DFT-LDA predicts that K$_5$Ba$_3$Bi$_4$Hf$_4$O$_{24}$ (space group P$\bar{4}$3m, no. 215) has a bulk modulus of 156 GPa.

r²SCAN predicts that Nb4CrSi3 (space group I4/mcm) has an energy of formation of -0.64 eV per atom.